{"formula": "α-As2Te3", "sg": "C2/m", "case": "Y on As's site, on the 4i site with 3 Te neighbours at a mean 2.67 Å, in the growth that favours it most, with chemical potentials relative to the elements of -4.33 eV for Y and 0 eV for As", "xc": "r2SCAN+rVV10 with HSE06 band edges", "remark": "a lower state may be missing; not checked against measurements", "formation energy at the VBM for charge state 0 [eV]": 0.73, "formation energy ΔE_f with the Fermi level at the center of the bandgap [eV]": 0.73}
{"formula": "Al7BN8", "sg": "Cm", "case": "Mg on B's site, an ordered alloy, in the growth that favours it most, with chemical potentials relative to the elements of -0.85 eV for Mg and -1.72 eV for B", "xc": "r2SCAN with HSE06 band edges", "remark": "the host itself is unstable; the chemical potentials are unsure; not converged with the cell's size; not checked against measurements", "formation energy at the VBM for charge state -1 [eV]": 0.23, "formation energy ΔE_f with the Fermi level at the center of the bandgap [eV]": -2.31}
{"formula": "bixbyite In2O3", "case": "nickel atom occupying an indium lattice site, 8a site, 6-fold coordinated by O, average neighbour distance 2.18 Å, at the chemical potentials giving the lowest formation energy, μ_Ni = -1.31 eV and μ_In = -2.98 eV referenced to the elements", "xc": "r2SCAN with HSE06 band edges", "remark": "not checked against measurements", "formation energy at the VBM for charge state +1 [eV]": -0.55, "formation energy at the VBM for charge state 0 [eV]": 1.15, "formation energy at the VBM for charge state -1 [eV]": 3.21, "formation energy ΔE_f with the Fermi level at the center of the bandgap [eV]": 0.76}
{"formula": "B-Ta2O5", "sg": "C2/c", "case": "ruthenium interstitial, at the chemical-potential limit giving the lowest formation energy, Δμ(Ru) = 0 eV (elemental reference)", "xc": "r2SCAN with HSE06 band edges", "remark": "not converged with the cell's size; a lower state may be missing; an unsure finite-size correction; not checked against measurements", "formation energy at the VBM for charge state +6 [eV]": -10.59}
{"formula": "zinc-blende AlAs", "case": "lithium interstitial, at the chemical-potential limit giving the lowest formation energy, Δμ(Li) = -0.69 eV (elemental reference)", "xc": "r2SCAN with HSE06 band edges + a hydrogenic model with r2SCAN's band mass", "remark": "a lower state may be missing; not checked against measurements", "formation energy at the VBM for charge state 0 [eV]": 1.19}
{"formula": "cubic diamond (C)", "case": "gadolinium substitutional, dopant-favourable growth limit, (Δμ_Gd, Δμ_C) = (-1.3, 0.12) eV with respect to the elements", "xc": "r2SCAN with HSE06 band edges", "remark": "not converged with the cell's size; the defect may not keep this charge in a larger cell; an unsure finite-size correction; the guest's 4f shell is frozen; not checked against measurements", "formation energy at the VBM for charge state +3 [eV]": 17.82}
{"formula": "ZrO2", "sg": "Pca2_1", "case": "palladium interstitial, at the chemical-potential limit giving the lowest formation energy, Δμ(Pd) = 0 eV (elemental reference)", "xc": "r2SCAN with HSE06 band edges", "remark": "a lower state may be missing; not checked against measurements", "formation energy at the VBM for charge state +3 [eV]": -1.47, "formation energy at the VBM for charge state +2 [eV]": -0.21, "formation energy at the VBM for charge state +1 [eV]": 2.28, "formation energy at the VBM for charge state 0 [eV]": 5.10, "formation energy ΔE_f with the Fermi level at the center of the bandgap [eV]": 5.03}
{"formula": "ordered Sc0.125Al0.875N", "sg": "Cm", "case": "silver atom occupying a scandium lattice site, chemically ordered alloy, elemental reservoirs (Δμ_i = 0 for all species)", "xc": "HSE06 hybrid DFT", "remark": "a hybrid suits this metal reservoir poorly; not checked against measurements", "formation energy at the VBM for charge state -2 [eV]": 13.15}
{"formula": "B-Nb2O5", "sg": "C2/c", "case": "interstitial As, in the growth that favours it most, with chemical potentials relative to the elements of 0 eV for As", "xc": "r2SCAN with HSE06 band edges", "remark": "a lower state may be missing; an unsure finite-size correction; not checked against measurements", "formation energy at the VBM for charge state +5 [eV]": -11.91, "formation energy ΔE_f with the Fermi level at the center of the bandgap [eV]": -1.76}
{"formula": "InAl7N8", "sg": "Cm", "case": "Pb on In's site, an ordered alloy, with chemical potentials relative to the elements of 0 eV for Pb and 0 eV for In", "xc": "r2SCAN with HSE06 band edges", "remark": "not checked against measurements", "formation energy at the VBM for charge state +1 [eV]": 0.12, "formation energy at the VBM for charge state 0 [eV]": 3.58, "formation energy at the VBM for charge state -1 [eV]": 7.34, "formation energy ΔE_f with the Fermi level at the center of the bandgap [eV]": 2.38}
{"formula": "ZB InP", "case": "silver atom occupying an indium lattice site, dopant-favourable growth limit, (Δμ_Ag, Δμ_In) = (0, -0.65) eV with respect to the elements", "xc": "r2SCAN+rVV10 with HSE06 band edges", "remark": "not checked against measurements", "formation energy at the VBM for charge state -2 [eV]": 3.38}
{"formula": "rutile (TiO2)", "case": "nickel interstitial, Δμ_i = 0 for all elements, relative to the elemental phases", "xc": "HSE06 hybrid DFT", "remark": "a lower state may be missing; not converged with the cell's size; a hybrid suits this metal reservoir poorly; not checked against measurements", "formation energy at the VBM for charge state +1 [eV]": -1.50}
{"formula": "ferroelectric LiNbO3", "sg": "R3c", "case": "Mg on Li's site, in the growth that favours it most, with chemical potentials relative to the elements of -2.48 eV for Mg and -1.76 eV for Li", "xc": "r2SCAN with HSE06 band edges", "remark": "not checked against measurements", "formation energy at the VBM for charge state +1 [eV]": -3.90, "formation energy ΔE_f with the Fermi level at the center of the bandgap [eV]": -1.39}
{"formula": "2H-MoSe2", "case": "hydrogen atom occupying a selenium lattice site, dopant-favourable growth limit, (Δμ_H, Δμ_Se) = (-0.71, -1.13) eV with respect to the elements", "xc": "r2SCAN+rVV10 with HSE06 band edges", "remark": "the defect may not keep this charge in a larger cell; not checked against measurements", "formation energy at the VBM for charge state -2 [eV]": 4.78, "formation energy at the VBM for charge state -3 [eV]": 6.65}
{"formula": "ordered Ge0.25Si0.75", "sg": "P-4m2", "case": "arsenic atom occupying a germanium lattice site, ordered phase of the alloy, optimal growth conditions for incorporation, chemical potentials of -0.24 eV (As) and 0 eV (Ge) relative to their elemental references", "xc": "r2SCAN with HSE06 band edges", "remark": "not checked against measurements", "formation energy at the VBM for charge state +1 [eV]": -0.13, "formation energy at the VBM for charge state 0 [eV]": 0.76, "formation energy ΔE_f with the Fermi level at the center of the bandgap [eV]": 0.34}
{"formula": "monoclinic As2Se3", "sg": "P2_1/c", "case": "antimony atom occupying a selenium lattice site, at the 4e position coordinated by 2 As atoms, mean bond length 2.45 Å, optimal growth conditions for incorporation, with Sb and Se chemical potentials of -0.38 and -0.23 eV referenced to the pure elements", "xc": "r2SCAN+rVV10 with HSE06 band edges", "remark": "not checked against measurements", "formation energy at the VBM for charge state +3 [eV]": 0.67, "formation energy at the VBM for charge state +2 [eV]": 0.74, "formation energy at the VBM for charge state +1 [eV]": 0.77, "formation energy at the VBM for charge state 0 [eV]": 1.27, "formation energy at the VBM for charge state -1 [eV]": 2.29, "formation energy ΔE_f with the Fermi level at the center of the bandgap [eV]": 1.27}